Calculated properties

- BaMg5Au2 [Immm], (010) surface, 12.4 Å film: DFT (r2SCAN) surface energy 0.73 J/m2
- CrN (11-20) surface [No. 194], 6.6 Å thin film: DFT (LDA) (remark: doubtful: it includes the strain energy of another functional's geometry) surface energy 3.33 J/m2
- ScZrZn2 [Fm-3m], (110) surface, 4.7 Å film: OFR2 (remark: doubtful: it includes the strain energy of another functional's geometry) surface energy 1.47 J/m2
- AuLa5 (110) surface [No. 123], 10.5 Å thin film: DFT (r2SCAN) surface energy 0.74 J/m2
- PdTa (110) surface [No. 129], 9.3 Å thin film: DFT (r2SCAN) surface energy 2.28 J/m2
- Bi2MgO4 (010) surface [No. 12], 6.7 Å thin film: DFT-PBEsol surface energy 0.76 J/m2
- CoCu2 [Fm-3m], (111) surface, 15.6 Å film: DFT-PBEsol surface energy 1.21 J/m2
- ZnCaPH (11-20) surface [No. 186], 9.9 Å thin film: r2SCAN+rVV10 surface energy 0.95 J/m2
- Zr6C2O (010) surface [No. 58], 8.5 Å thin film: DFT-PBEsol surface energy 2.36 J/m2
- Au2Zr (100) surface [No. 139], 3.5 Å thin film: hybrid DFT (HSE06) (remark: doubtful: it includes the strain energy of another functional's geometry) surface energy 1.73 J/m2
- Ag2Pt (100) surface [No. 10], 13.8 Å thin film: DFT (r2SCAN) surface energy 1.08 J/m2
- Ga3AlN2P2 [R3m], (11-20) surface, 7.0 Å film: DFT-PBEsol surface energy 0.58 J/m2